We ran r2SCAN+rVV10 on Sb substituting for Ca in Ca2Ta2O7 (space group Fd-3m) (1 in 8) and found that its total magnetization of the cell is 1 μ_B and its largest local spin magnetic moment μ_spin is 0.095 μ_B. We ran DFT-LDA on a neutral Ga_P center (next to 2 Ga and 2 In) in triclinic In6Ga2P3As5 (space group P1) (32-atom cell) (remark: doubtful) and found that its total magnetization of the cell is 0.272 μ_B and its largest local spin magnetic moment μ_spin is 0.055 μ_B. When a neutral V_As center (site 2 of 6) in trigonal Ga3Al2BAs6 (space group P3m1) (48-atom cell) is calculated with optB88-vdW (remark: doubtful: the moment doesn't fit the electron count, so bands are partly filled on this k-mesh), the total magnetization of the cell is 0.778 μ_B and the largest local spin magnetic moment μ_spin is 0.147 μ_B. We ran DFT (PBEsol) on a Ti_Zn center in β-ZnMoO4 (1 in 4) and found that its total magnetization of the cell is 2 μ_B and its largest local spin magnetic moment μ_spin is 0.313 μ_B.